Simulation summary

BiMnO3 (bismuth manganite) (C2/c) by HSEsol → formation energy from the elements -1.57 eV/atom
Ba5AuI5 (C2/m) by r2SCAN+rVV10 → formation energy from the elements -1.55 eV/atom
B2 ErAu by r2SCAN0 → formation energy from the elements -0.94 eV/atom
Sm2CoGe2 (C2/m) by DFT-r2SCAN → formation energy from the elements -0.74 eV/atom